r2SCAN+rVV10 predicts that the etch step *AlCl2 + HCl(g) → *AlCl2-Cl + H (on 1 N) (HCl splitting its H-Cl bond; once the site has reacted with 2 HCl) on bare AlN(10-10) (0.93 nm² cell) (remark: the reference surface relaxed to a lower form; the site starts with other ligands than the equation's) has a slab valence band maximum (VBM) including surface states, relative to vacuum, before reaction of -6.80 eV and a lowest unoccupied level of the slab relative to the vacuum level before reaction of -3.59 eV.

r2SCAN+rVV10 gives the reaction O-H* + MoO2Cl2 → O-MoO2Cl* + HCl at a full inhibitor layer of acetic acid (bound by AcOH + OH* → C2H3O2* + H2O; 3.4 per nm²) on amorphous WO3 with 4.1 OH per nm² (a model of tungsten's native oxide) (1.46 nm² cell) (remark: not checked against measurements; an unconfirmed saddle; one patch of a glass that a learned potential made) an energy of the transition state with respect to the separated reactants of 0.56 eV, a ΔE‡ (from the adsorbed state) of 1.49 eV and a shift of the transition-state energy by the inhibitor, inhibited less uninhibited surface, each at its best site of 0.85 eV.